Formula & Case & Theory & Remark & Result \\
\hline
CsCl-type NiAl Σ3 (111)[1$\bar{1}$0] symmetric tilt boundary with Ni replacing Al & 3.52 solute atoms/nm² & LAK + Landauer transport & the same calculation in r2SCAN missed its lab check on pure metals' clean boundaries; may not be converged & solute contribution to the specific grain boundary resistance 0.401 fΩ m²; specific resistance 1.12 fΩ m²; R̄ 54.7 %; G/A (Landauer) 0.4887 ×10¹⁵ S/m² \\
W segregated at the fcc Ir Σ5 (210)[001] symmetric tilt GB & Ir-site substitution, solute areal density 1.21 nm⁻² & PBEsol + Landauer transport & the same calculation in r2SCAN missed its lab check on pure metals' clean boundaries; may not be converged & solute contribution to the specific grain boundary resistance 0.069 fΩ m²; specific resistance 0.517 fΩ m²; R̄ 51.6 %; G/A (Landauer) 0.9989 ×10¹⁵ S/m² \\
interstitial N impurity at the asymmetric Σ75 grain boundary (3 $\bar{4}$ 0)/(2 $\bar{1}$1 10) of bcc Mo, misorientation angle 52.2° & MLIP stability rank 18/147 (rank 1 most stable), solute coverage 0.67 atoms/nm² & LAK + Landauer transport & the same calculation in r2SCAN missed its lab check on pure metals' clean boundaries & solute contribution to the specific grain boundary resistance 0.037 fΩ m²; specific resistance 1.04 fΩ m²; 1 − T̄ for electrons incident from the (3 $\bar{4}$ 0) grain (T̄ = mean transmission probability) 54.4 %; 1 − T̄ for electrons incident from the (2 $\bar{1}$1 10) grain (T̄ = mean transmission probability) 53.7 %; G/A (Landauer) 0.5221 ×10¹⁵ S/m² \\
hcp-Ru (21$\bar{3}$1) twin boundary (solute: H) & interstitial solute, 1.07×10¹⁴ atoms/cm² & r2SCAN + Landauer transport & this method missed its lab check on pure metals' clean boundaries; may not be converged & solute contribution to the specific grain boundary resistance 0.002 fΩ m²; specific resistance 0.769 fΩ m²; R̄ 53.9 %; G/A (Landauer) 0.7004 ×10¹⁵ S/m² \\
boron substituted for silicon at the (011) twin boundary in MnP-structured NiSi & 1.51 solute atoms/nm² & PBEsol + Landauer transport & the same calculation in r2SCAN missed its lab check on pure metals' clean boundaries; may not be converged & solute contribution to the specific grain boundary resistance -0.010 fΩ m²; specific resistance 1.77 fΩ m²; R̄ 50.2 %; G/A (Landauer) 0.2835 ×10¹⁵ S/m² \\
interstitial B at the (101) twin boundary in C54 TiSi2 & 1.24 solute atoms per nm², with a the shortest axis and c the longest & LAK + Landauer transport & the same calculation in r2SCAN missed its lab check on pure metals' clean boundaries; the solute hardly binds there; the solute's site lies off the boundary plane; may not be converged & solute contribution to the specific grain boundary resistance 0.334 fΩ m²; specific resistance 1.30 fΩ m²; R̄ 45.7 %; G/A (Landauer) 0.3516 ×10¹⁵ S/m² \\
C at the grain boundary of a Σ3 (112)[1$\bar{1}$0] symmetric tilt bicrystal of fcc Rh & interstitial solute, 1.41×10¹⁴ atoms/cm² & LAK + Landauer transport & the same calculation in r2SCAN missed its lab check on pure metals' clean boundaries; may not be converged & solute contribution to the specific grain boundary resistance 0.006 fΩ m²; specific resistance 0.353 fΩ m²; R̄ 45.2 %; G/A (Landauer) 1.279 ×10¹⁵ S/m² \\
interstitial O at the (112)[1-10] symmetric tilt grain boundary in C11b MoSi2 & 4.89 solute atoms/nm² & LAK + Landauer transport & the same calculation in r2SCAN missed its lab check on pure metals' clean boundaries; may not be converged; sensitive to the cell, as the crystal has few channels & solute contribution to the specific grain boundary resistance -5.7 fΩ m²; specific resistance 10.7 fΩ m²; R̄ 55.5 %; G/A (Landauer) 0.05186 ×10¹⁵ S/m² \\
S_i at the fcc Cu asymmetric Σ75 (3 $\bar{4}$ 0)/(2 $\bar{1}$1 10) GB (52.2° misorientation) & MLIP stability rank 3/62 (rank 1 most stable), solute coverage 1.04 atoms/nm² & LAK + Landauer transport & the same calculation in r2SCAN missed its lab check on pure metals' clean boundaries & solute contribution to the specific grain boundary resistance 0.102 fΩ m²; specific resistance 0.304 fΩ m²; R̄ 26.2 %; G/A (Landauer) 0.8608 ×10¹⁵ S/m² \\
CsCl-type RuAl Σ3 (111)[1$\bar{1}$0] symmetric tilt boundary with Ni replacing Ru & 1.62 solute atoms/nm² & LAK + Landauer transport & the same calculation in r2SCAN missed its lab check on pure metals' clean boundaries; the solute hardly binds there; the solute's site lies off the boundary plane; may not be converged & solute contribution to the specific grain boundary resistance -0.15 fΩ m²; specific resistance 1.38 fΩ m²; R̄ 65.6 %; G/A (Landauer) 0.4764 ×10¹⁵ S/m² \\
Ni at the Σ7 (321)[-111] symmetric tilt grain boundary in bcc W & substituting for W, 5.32 solute atoms per nm² & LAK + Landauer transport & the same calculation in r2SCAN missed its lab check on pure metals' clean boundaries; the solute changed the boundary's structure; may not be converged & solute contribution to the specific grain boundary resistance 0.64 fΩ m²; specific resistance 2.01 fΩ m²; R̄ 59.3 %; G/A (Landauer) 0.2950 ×10¹⁵ S/m² \\
C substituting for Si at the Σ3 (112)[1-10] symmetric tilt grain boundary in fluorite CoSi2 & 0.96 solute atoms per nm² & PBEsol + Landauer transport & the same calculation in r2SCAN missed its lab check on pure metals' clean boundaries; may not be converged & solute contribution to the specific grain boundary resistance 0.17 fΩ m²; specific resistance 1.77 fΩ m²; R̄ 59.1 %; G/A (Landauer) 0.3340 ×10¹⁵ S/m² \\